Experimentally, Ge3N4 (Fd-3m) has a = 8.213 Å (γ, spinel).
Task: estimate the DFT-PBE result for gamma-Ge3N4 (space group Fd-3m, no. 227).
Answer: unit-cell edge length a 8.314 angstrom

Q: What does DFT-r2SCAN give for a neutral Xe_i center in rhombohedral ScGaAl2Se6 (space group R3, no. 146) (supercell size: 40 atoms)?
A: The computed largest gap near EF is 0.723 eV and the computed energy gap between occupied and unoccupied states is 0.723 eV.

Task: estimate the DFT-PBEsol result for a neutral V_N center in cubic Zr4CN3 (space group Pm-3m, no. 221) (supercell size: 32 atoms).
Answer: average outward displacement of the defect's nearest neighbors 0.086 angstrom and displacement d_max of the most displaced host atom 0.087 angstrom

Task: estimate the DFT-PBE result for a two-dimensional structure of GeS.
Answer: ionization energy 5.0 eV

Q: What does DFT-PBE give for a neutral Ni_Si center (10-fold site) in rhombohedral CoNiSi4 (space group R-3m, no. 166) (relative to the pure elements, supercell of 24 atoms) (remark: doubtful: it includes the strain energy of another functional's geometry)?
A: The formation energy is 0.9 eV.

As measured, Na2Se (Fm-3m) has a = 6.81 Å (fluorite, X-ray diffraction) and a density of 2.58 g/cm³ (CaF2 type).
Task: estimate the DFT-PBEsol result for antifluorite Na2Se.
Answer: unit-cell edge length a 6.762 angstrom, density 2.684 g/cm³, average nearest-neighbour interatomic distance 2.928 angstrom and average bond length from Se to its 8 closest atoms 2.928 angstrom

Q: What does PBE+D3(BJ) give for a Te_Br center in tetragonal HgBrI (space group P-4m2, no. 115) (25% Te substitution)?
A: The c-axis length is 11.70 angstrom, the mean distance between the dopant and its 2 nearest neighbours is 2.728 angstrom and the ΔV_atom/V_atom is -0.165 %.

Q: What does DFT-r2SCAN give for a Sr_K center in O3-KCrS2 (25% Sr substitution)?
A: The cell spin magnetic moment is 13 Bohr magnetons and the highest spin moment of any atom is 3.615 Bohr magnetons.

Q: What does PBE0@PBE give for the (010) facet of monoclinic AgAlSSe (space group Cc, no. 9) (d_slab = 12.5 Å)?
A: The computed direct gap Eg,dir is 3.522 eV.

Q: What does DFT-HSE06 give for a two-dimensional structure of PbSnSe3?
A: The computed E_gap is 0.0 eV.

Task: estimate the SevenNet-l3i5 (machine-learned potential) result for a neutral V_Al center (site 1 of 3) in rhombohedral ordered Ga0.5Al1.5O3 (space group R3, no. 146) (relative to the pure elements, supercell of 40 atoms).
Answer: formation energy 11.4 eV

Q: What does DFT-PBE give for the (010) facet of orthorhombic ordered Zr0.5Ti0.5O2 (space group P21212, no. 18) (d_slab = 7.7 Å)?
A: The surface energy is 1.1 J/m^2.

Q: What does DFT (LDA) give for tetragonal CuCo2S4 (space group I41/amd, no. 141)?
A: The DOS within ~0.4 eV of EF is 0.493 states/eV per atom.

Task: estimate the DFT (LDA) result for the (001) surface of NaCO2 (space group P21/c) (20.8 Å film).
Answer: work function Φ 4.7 eV

Experiment gives SiO2 (quartz, P3121) a mean surface energy of 0.78 J/m² (powder).
Q: What does SevenNet-l3i5+D3(BJ) (machine-learned potential) give for the (0001) facet of low quartz (SiO2) (d_slab = 9.1 Å)?
A: The surface energy is 2.4 J/m^2.

Task: estimate the DFT-PBE result for trigonal Hf3TaSe7Te (space group P3m1, no. 156).
Answer: DOS within ~0.4 eV of EF 0.287 states/eV per atom

Task: estimate the PW91 result for a two-dimensional structure of ordered Sn0.5Ge0.5O2.
Answer: electron affinity χ 5.5 eV

Q: What does r²SCAN0 give for a Sn_Bi center (next to 6 S) in monoclinic Bi2Sb2S3Te3 (space group Cm, no. 8) (site fraction 1/6)?
A: The computed largest gap near EF is 0.616 eV and the computed energy gap between occupied and unoccupied states is 0.000 eV.

Measurements on undoped ZrO2 (phase not stated) find a band gap of 5.8 eV.
Q: What does HSE06@PBE give for a N_O center (3-fold site) in orthorhombic ZrO2 (space group Pnma, no. 62) (6.25% N substitution)?
A: The computed largest gap near EF is 2.910 eV, the computed energy gap between occupied and unoccupied states is 2.378 eV, the cell spin magnetic moment is 1 Bohr magnetons and the highest spin moment of any atom is 0.261 Bohr magnetons.

Q: What does DFT-PBEsol give for the (11-20) facet of Nb2CP MAX phase (d_slab = 8.2 Å)?
A: The surface energy is 2.8 J/m^2.

Q: What does DFT-PBEsol give for hexagonal Y4SbAsS3 (space group P-6m2, no. 187)?
A: The computed E_gap is 0.0 eV.

Task: estimate the DFT-r2SCAN result for monoclinic ordered Ga0.75Al0.25Sb (space group Cm, no. 8).
Answer: bulk modulus K 54 GPa

Task: estimate the DFT-PBE result for the (10-10) facet of beta-CuCl (d_slab = 6.6 Å).
Answer: average nearest-neighbour interatomic distance 2.271 angstrom, slab thickness between the outermost nuclei 3.854 angstrom and minimum distance between any two atoms 2.225 angstrom

Q: What does DFT-PBE give for a two-dimensional structure of monoclinic Sn2PtSSe5 (space group Cm, no. 8) (2 layers thick)?
A: The computed direct gap Eg,dir is 1.050 eV.